crystal & space group & system & theory & remark & ω_max(Γ) [1/cm] \\
\hline
PbTa2 & No. 139 & - & optB88-vdW & without LO-TO splitting & 154 \\
α-PtTi & - & uniaxial strain ∥ [001]: +4.5%, transverse dimensions constant & PBEsol & without LO-TO splitting & 242 \\
V5Nb & No. 164 & - & PET-MAD-S 1.6 (machine-learned potential) & without LO-TO splitting & 244 \\
Zn2SiO4 & I-42m & - & PBEsol & without LO-TO splitting & 892 \\
GeSi5 & No. 10 & - & PET-OMAD-S (machine-learned potential) & without LO-TO splitting & 500 \\
Zn2Pt4YCa & No. 187 & - & PBEsol & without LO-TO splitting & 232 \\
InPb2O3F & No. 129 & - & r2SCAN & without LO-TO splitting & 646 \\
Zr3Ru & Immm & - & r2SCAN & without LO-TO splitting & 219 \\
antiperovskite Sc3InN & Pm-3m & -2% uniaxial strain along [111] & r2SCAN & without LO-TO splitting & 488 \\
MgPd3Co2 & P-3m1 & - & PET-OMat-S (machine-learned potential) & without LO-TO splitting & 302 \\
YPb2 & Cmcm & - & PET-MAD-S 1.6 (machine-learned potential) & without LO-TO splitting & 144 \\
AgCuCa10 & No. 139 & under biaxial strain of +2.4% in the (110) plane & PET-OMat-S (machine-learned potential) & without LO-TO splitting & 173 \\
Bi2Au3Rb2Cs & No. 166 & - & r2SCAN & without LO-TO splitting & 157 \\
HgZn3Se2Te2 & P3m1 & +1.5% uniaxial strain along [11-20] & PBEsol & without LO-TO splitting & 214 \\
Zn2ScGa3O8 & R-3m & - & SevenNet-0 (machine-learned potential) & without LO-TO splitting & 640 \\
lanthanum oxytelluride & No. 139 & under uniaxial strain of +0.75% in the [110] direction & r2SCAN & without LO-TO splitting & 418 \\